Calculated properties

We ran r²SCAN on the 13 O atoms (those within 4 Å of the defect) at an O vacancy holding one H (charge +1; as H on metal; the missing O was bonded to 1 In and 2 Zn; nearest metals Zn at 2.0 Å, In at 2.1 Å, Zn at 2.3 Å, Ga at 2.8 Å and Ga at 3.0 Å) in amorphous InGaZnO4 (a-InGaZnO4) (remark: not checked against measurements; a learned potential made the glass; without the cell's charged background, about 0.2 eV higher per unit of positive charge) and found that its mean O 1s binding energy shift in the initial-state approximation, relative to the same atoms without the defect is 0.15 eV.